Relaxed structures from a DFT study of the aqueous cleavage of the Si-O bond of Si(OSiH3)2(O⁻)-OSiH3 (a cluster model of SiO2 in an alkali) by H3PO4; 3 further explicit waters

They can include metastable forms and fragments. Learned potentials proposed many of the starting structures.

The reactants' complex (18 H, 11 O, 1 P and 4 Si atoms, charge -1, singlet), relaxed in B3LYP-D4 in a continuum of water:
34
pbc="F F F"
O 0.818 -0.91 -2.056
Si -0.79 -0.865 -1.82
O -1.294 0.615 -1.382
Si -1.472 1.866 -0.334
O -1.249 -1.979 -0.74
Si -1.581 -2.477 0.793
O -1.499 -1.195 -3.246
Si -2.68 -0.696 -4.283
O 2.23 -1.607 -0.017
P 2.105 -0.611 1.111
O 2.846 0.756 0.722
O 0.555 -0.237 1.187
O 2.638 -1.019 2.454
O 2.241 0.61 4.547
O -0.057 1.297 3.26
O 2.251 1.472 -1.791
H -0.168 2.516 -0.071
H -2.074 1.401 0.935
H -2.381 2.847 -0.975
H -0.378 -3.059 1.426
H -2.121 -1.368 1.61
H -2.617 -3.534 0.681
H -2.348 0.645 -4.824
H -2.753 -1.678 -5.388
H -3.984 -0.632 -3.579
H 1.387 -1.24 -1.281
H 2.63 1.075 -0.203
H 0.307 0.357 1.957
H 2.93 1.291 4.543
H 2.465 0.007 3.786
H -0.061 2.234 3.015
H 0.761 1.172 3.809
H 1.685 0.705 -2.034
H 1.66 2.24 -1.812

The products' complex (18 H, 11 O, 1 P and 4 Si atoms, charge -1, singlet), relaxed in B3LYP-D4 in a continuum of water:
34
pbc="F F F"
O -2.481 0.122 1.384
Si -1.178 0.682 0.608
O -1.487 2.024 -0.239
Si -1.65 2.738 -1.716
O -0.032 1.011 1.712
Si 0.851 2.286 2.3
O 2.158 -0.324 -2.332
Si 2.352 0.977 -1.34
O -1.904 -2.334 -1.471
P -0.639 -2.006 -0.742
O -0.582 -0.429 -0.441
O -0.72 -2.681 0.695
O 0.666 -2.338 -1.424
O 1.208 -1.755 2.233
O 2.842 -2.636 0.239
O -4.073 -1.303 -0.218
H -0.755 3.915 -1.776
H -3.057 3.173 -1.873
H -1.3 1.776 -2.787
H -0.008 3.117 3.176
H 1.364 3.106 1.179
H 1.972 1.714 3.075
H 3.565 1.69 -1.809
H 1.205 1.914 -1.409
H 2.536 0.567 0.075
H 1.045 -0.799 2.156
H 2.102 -2.559 -0.412
H 0.009 -2.396 1.332
H -3.149 -0.397 0.851
H 1.936 -1.955 1.593
H 1.563 -1.063 -2.028
H 3.543 -2.064 -0.109
H -4.552 -2.01 0.241
H -3.35 -1.762 -0.724

An intermediate (18 H, 11 O, 1 P and 4 Si atoms, charge -1, singlet), relaxed in B3LYP-D4 in a continuum of water:
34
pbc="F F F"
O -1.668 0.257 -0.148
Si -0.151 0.787 -0.641
O 0.629 0.052 -1.916
Si 1.665 -1.217 -2.066
O -0.836 2.021 -1.66
Si -0.755 2.313 -3.264
O 0.7 1.935 0.258
Si 0.659 3.587 0.126
O 0.011 -0.036 2.899
P 1.087 -0.579 1.882
O 0.522 -0.521 0.455
O 2.238 0.515 1.973
O 1.608 -1.927 2.243
O -2.19 -2.329 0.695
O 0.145 -3.846 0.895
O -2.08 -1.52 3.253
H 2.887 -1.04 -1.246
H 1.021 -2.508 -1.72
H 2.06 -1.263 -3.496
H -1.355 1.214 -4.066
H -1.525 3.554 -3.536
H 0.637 2.527 -3.739
H 1.576 4.08 1.184
H -0.694 4.131 0.38
H 1.162 4.06 -1.185
H -0.797 -0.637 3.058
H -2.388 0.73 -0.589
H 1.963 1.283 1.415
H -1.356 -2.855 0.675
H -1.958 -1.444 0.329
H 0.722 -3.205 1.374
H 0.557 -3.94 0.023
H -2.199 -1.895 2.335
H -1.895 -2.282 3.822

A reactant or product on its own (8 H, 7 O, 1 P and 3 Si atoms, charge -1, singlet), relaxed in B3LYP-D4 in a continuum of water:
19
pbc="F F F"
O -2.934 -1.523 0.649
P -1.87 -1.034 -0.272
O -0.546 -1.726 -0.352
O -2.554 -0.944 -1.734
O -1.577 0.527 0.06
Si -0.152 1.262 0.42
O -0.446 2.838 0.699
O 0.857 1.221 -0.839
Si 1.463 0.365 -2.111
O 0.506 0.572 1.726
Si 1.157 -0.788 2.395
H -1.926 -0.732 -2.445
H -1.003 3.086 1.452
H 0.356 -0.131 -2.962
H 2.309 1.296 -2.893
H 2.285 -0.766 -1.626
H 0.085 -1.731 2.782
H 2.093 -1.432 1.446
H 1.896 -0.359 3.605
